Calculated properties

[DFT (LDA)] Cl6Li2Os (R-3, no. 148), Os-site Al (Al_Os), substituted fraction x = 1/4: near-Fermi-level density of states (DOS, window half-width ≈ 0.4 eV) = 0.373 states/eV per atom, spin polarization near the Fermi level = -59.45 %, total magnetization of the cell = 6.729 μB, maximum site-projected spin moment = 1.366 μB
[DFT-PBEsol] Ga5Pd (I4/mcm, no. 140), neutral interstitial N (N_i), 24 atoms per supercell: near-Fermi-level density of states (DOS, window half-width ≈ 0.4 eV) = 0.246 states/eV per atom
[DFT-r2SCAN] ordered Hf4.5Ti0.5In (P4/mmm, no. 123): near-Fermi-level density of states (DOS, window half-width ≈ 0.4 eV) = 0.988 states/eV per atom
[GFN1-xTB (tight binding)] Mo3ReS6Se2 (Pmm2, no. 25) (remark: doubtful: it relaxed to a cell whose proportions differ from the given one's by over 8%): near-Fermi-level density of states (DOS, window half-width ≈ 0.4 eV) = 0.251 states/eV per atom
[DFT-r2SCAN] Co3FeGa2 (P4/mmm, no. 123): near-Fermi-level density of states (DOS, window half-width ≈ 0.4 eV) = 0.327 states/eV per atom, spin polarization near the Fermi level = 4.16 %, maximum site-projected spin moment = 3.077 μB
[vdW-DF-cx] Pt2S2Se4Ta (P3m1, no. 156), neutral Se vacancy (V_Se) (site 1 of 4), 36 atoms per supercell: near-Fermi-level density of states (DOS, window half-width ≈ 0.4 eV) = 0.340 states/eV per atom
[SCAN] Ca5Ir3O12 (P-62m, no. 189), Ir-site Hf (Hf_Ir), substituted fraction x = 1/6: near-Fermi-level density of states (DOS, window half-width ≈ 0.4 eV) = 0.524 states/eV per atom
[rev-vdW-DF2] OY4 (Pm-3m, no. 221), Y-site Lu (Lu_Y) (12-fold site), substituted fraction x = 1/32: near-Fermi-level density of states (DOS, window half-width ≈ 0.4 eV) = 1.172 states/eV per atom
[DFT-HSE06] Pd4YZn8 (C2/m, no. 12): near-Fermi-level density of states (DOS, window half-width ≈ 0.4 eV) = 0.365 states/eV per atom
[mBEEF] Al3Pd5 (Pbam, no. 55), Al-site Sn (Sn_Al) (8-fold site), substituted fraction x = 1/12: near-Fermi-level density of states (DOS, window half-width ≈ 0.4 eV) = 0.339 states/eV per atom
[DFT-r2SCAN] CuMnPd14 (P4/mmm, no. 123): near-Fermi-level density of states (DOS, window half-width ≈ 0.4 eV) = 1.145 states/eV per atom, spin polarization near the Fermi level = -16.54 %, maximum site-projected spin moment = 4.258 μB
[DFT-r2SCAN] AuCa2Pd (P4/mmm, no. 123), neutral Au vacancy (V_Au), 32 atoms per supercell: near-Fermi-level density of states (DOS, window half-width ≈ 0.4 eV) = 0.439 states/eV per atom
[WC] B2 CoGa, Co-site Au (Au_Co), substituted fraction x = 1/16: near-Fermi-level density of states (DOS, window half-width ≈ 0.4 eV) = 0.597 states/eV per atom, spin polarization near the Fermi level = 14.25 %, total magnetization of the cell = 4.301 μB, maximum site-projected spin moment = 0.321 μB
[r²SCAN+rVV10] Ca3N (P63/mcm, no. 193): near-Fermi-level density of states (DOS, window half-width ≈ 0.4 eV) = 0.481 states/eV per atom
[DFT-PBEsol] Au3Ag5In4 (P3m1), neutral Au-on-Ag antisite (next to 6 Ag and 6 In), 48-atom cell: near-Fermi-level density of states (DOS, window half-width ≈ 0.4 eV) = 0.303 states/eV per atom
[HISS] Au5Ga2Ge2 (C2/m, no. 12), Ga-site Si (Si_Ga), substituted fraction x = 1/6: near-Fermi-level density of states (DOS, window half-width ≈ 0.4 eV) = 0.303 states/eV per atom